- tetragonal SrLa2AlC in #123: DFT-PBEsol formation enthalpy -0.01 eV atom⁻¹
- tetragonal CuTl3Sb2Te2 in #115: SOGGA formation enthalpy 0.10 eV atom⁻¹
- trigonal Pb3SeTe2 in #164: DFT-PBEsol formation enthalpy -0.42 eV atom⁻¹
- HfMo2Se5Te in Cm: r2SCAN+rVV10 formation enthalpy -0.81 eV atom⁻¹
- hexagonal YHfB4 in #191, 1/1 SL: PET-OMAD-S (machine-learned potential) formation enthalpy -0.87 eV atom⁻¹
- hexagonal BaAgP in #194: PET-OMAD-S (machine-learned potential) formation enthalpy -0.74 eV atom⁻¹
- tetragonal Zr2Zn in #139: OFR2 formation enthalpy -0.19 eV atom⁻¹
- cubic Ti6Nb2CN in #225: r2SCAN+SOC formation enthalpy -0.59 eV atom⁻¹
- tetragonal Ti4RhCu in #123: OFR2 (remark: doubtful: it includes the strain energy of another functional's geometry) formation enthalpy -0.36 eV atom⁻¹
- RbAgSe in P63/mmc: SCAN formation enthalpy -0.79 eV atom⁻¹
- monoclinic InGaPSb in #6: DFT (r2SCAN) formation enthalpy -0.26 eV atom⁻¹
- tetragonal CaAl2Cu4 in #139: r2SCAN+D4 (remark: doubtful: it includes the strain energy of another functional's geometry) formation enthalpy -0.22 eV atom⁻¹